- TlF3 [Pnma]: r2SCAN+rVV10 D_calc 8.89 g cm⁻³, cohesive energy Ec 3.32 eV atom⁻¹; vs expt.: density 8.7 g/cm³ (293 K)
- CrSeBr [P3m1]: GGA-PBE D_calc 4.30 g cm⁻³, cohesive energy Ec 3.37 eV atom⁻¹
- TlRa2PaO6 [R-3]: r²SCAN D_calc 9.49 g cm⁻³, energy above the lowest-energy combination of other phases -55 meV/atom, cohesive energy Ec 5.66 eV atom⁻¹
- Rb2ZnSiTe4 [I-42m]: r²SCAN D_calc 4.68 g cm⁻³, energy above the lowest-energy combination of other phases 7 meV/atom, cohesive energy Ec 2.84 eV atom⁻¹
- Ra3Bi2O6 [Cmcm]: r²SCAN D_calc 8.83 g cm⁻³, cohesive energy Ec 4.47 eV atom⁻¹
- LiIn2 [F-43m]: r²SCAN D_calc 5.23 g cm⁻³, energy above the lowest-energy combination of other phases 32 meV/atom, cohesive energy Ec 2.34 eV atom⁻¹, density of states at the Fermi level 0.39 per eV per atom
- Ti3Ni2Si [Fd-3m]: r²SCAN D_calc 5.83 g cm⁻³, energy above the lowest-energy combination of other phases 0 meV/atom, cohesive energy Ec 5.27 eV atom⁻¹, density of states at the Fermi level 0.61 per eV per atom
- VOF2 [I41]: r2SCAN+U D_calc 2.68 g cm⁻³; vs expt.: VOF2 (phase not stated): density 3.396 g/cm³ (293 K, pycnometry)
- BeGeN2 [I-42d]: r²SCAN D_calc 4.95 g cm⁻³, energy above the lowest-energy combination of other phases -158 meV/atom, cohesive energy Ec 5.07 eV atom⁻¹
- K3Si2F11 [Cmme]: r2SCAN+rVV10 D_calc 2.61 g cm⁻³, cohesive energy Ec 4.78 eV atom⁻¹
- bcc As: r2SCAN+rVV10 D_calc 6.70 g cm⁻³, energy above the lowest-energy combination of other phases 570 meV/atom, cohesive energy Ec 2.49 eV atom⁻¹, density of states at the Fermi level 0.51 per eV per atom; vs expt.: As (R-3m): cohesive energy 302.5 kJ/mol, or 3.135 eV per atom (atomisation enthalpy); As (grey, R-3m): density 5.73 g/cm³ (293 K)
- GaPO4 [Cmm2]: r²SCAN D_calc 2.06 g cm⁻³, energy above the lowest-energy combination of other phases 32 meV/atom, cohesive energy Ec 5.21 eV atom⁻¹; vs expt.: GaPO4 (α-quartz homeotype, P3121): density 3.57 g/cm³ (single crystal, 298 K)
- Li2EuBe2Ge2 [R-3m]: r2SCAN+rVV10 D_calc 4.60 g cm⁻³, energy above the lowest-energy combination of other phases 76 meV/atom, cohesive energy Ec 3.44 eV atom⁻¹, density of states at the Fermi level 0.51 per eV per atom
- LaPd2Si2 [I4/mmm]: r²SCAN D_calc 7.41 g cm⁻³, energy above the lowest-energy combination of other phases -44 meV/atom, cohesive energy Ec 5.25 eV atom⁻¹, density of states at the Fermi level 0.46 per eV per atom
- CsZnAlF6 [Imma]: r²SCAN D_calc 4.34 g cm⁻³, energy above the lowest-energy combination of other phases -39 meV/atom, cohesive energy Ec 4.56 eV atom⁻¹
- SrRhPdHg [R3m]: r²SCAN D_calc 10.00 g cm⁻³, energy above the lowest-energy combination of other phases 31 meV/atom, cohesive energy Ec 3.38 eV atom⁻¹, density of states at the Fermi level 0.33 per eV per atom
- NiCrF6 [Fm-3m]: r²SCAN D_calc 3.42 g cm⁻³, energy above the lowest-energy combination of other phases 40 meV/atom, cohesive energy Ec 4.21 eV atom⁻¹
- scheelite TmVO4: GGA-PBE D_calc 6.73 g cm⁻³, energy above the lowest-energy combination of other phases 47 meV/atom
- BaCrHO2 [Cm]: r²SCAN D_calc 5.65 g cm⁻³, energy above the lowest-energy combination of other phases 11 meV/atom, cohesive energy Ec 4.81 eV atom⁻¹
- A15 Nb3Ir: r²SCAN D_calc 11.46 g cm⁻³, cohesive energy Ec 7.09 eV atom⁻¹, density of states at the Fermi level 0.54 per eV per atom; vs expt.: density 11.52 g/cm³
- HfTiO4 [Cmmm]: r²SCAN D_calc 7.01 g cm⁻³, energy above the lowest-energy combination of other phases 63 meV/atom, cohesive energy Ec 7.25 eV atom⁻¹; vs expt.: HfTiO4 (Pbcn): density 7.21 g/cm³
- NaBC2 [C2]: r²SCAN D_calc 2.42 g cm⁻³, energy above the lowest-energy combination of other phases -37 meV/atom, cohesive energy Ec 5.75 eV atom⁻¹, density of states at the Fermi level 0.00 per eV per atom
- GdTaWB6 [P6mm]: GGA-PBE D_calc 10.94 g cm⁻³, energy above the lowest-energy combination of other phases 96 meV/atom, cohesive energy Ec 6.92 eV atom⁻¹, density of states at the Fermi level 0.30 per eV per atom
- Li2CaGeO4 [I-42m]: GGA-PBE D_calc 3.50 g cm⁻³, energy above the lowest-energy combination of other phases -3 meV/atom, cohesive energy Ec 4.92 eV atom⁻¹
- Ta2IrB2 [Cmmm], no spin: GGA-PBE D_calc 15.87 g cm⁻³, cohesive energy Ec 7.93 eV atom⁻¹, density of states at the Fermi level 0.43 per eV per atom
- Rb3NiPd2F9 [P4/mmm]: r2SCAN+U D_calc 5.11 g cm⁻³, energy above the lowest-energy combination of other phases 9 meV/atom
- CoF3 [P1]: r2SCAN+U D_calc 3.27 g cm⁻³, energy above the lowest-energy combination of other phases 20 meV/atom; vs expt.: CoF3 (hexagonal, R-3c): density 3.88 g/cm³
- Ca2BeSi2O7 [P-421m]: r²SCAN D_calc 3.12 g cm⁻³, energy above the lowest-energy combination of other phases -11 meV/atom, cohesive energy Ec 6.34 eV atom⁻¹; vs expt.: density 3.03 g/cm³ (gugiaite)
- Cr3IrO6F2 [Cmmm]: r²SCAN D_calc 6.53 g cm⁻³, energy above the lowest-energy combination of other phases 31 meV/atom, cohesive energy Ec 5.16 eV atom⁻¹, density of states at the Fermi level 0.18 per eV per atom
- FeVF8 [P21]: r2SCAN+U D_calc 3.07 g cm⁻³, energy above the lowest-energy combination of other phases 7 meV/atom
- Hg2Au3Sc3S8 [R-3m]: r2SCAN+rVV10 D_calc 6.15 g cm⁻³, energy above the lowest-energy combination of other phases 110 meV/atom, cohesive energy Ec 4.15 eV atom⁻¹
- FrFeF3 [C2]: r2SCAN+U D_calc 6.22 g cm⁻³, energy above the lowest-energy combination of other phases -12 meV/atom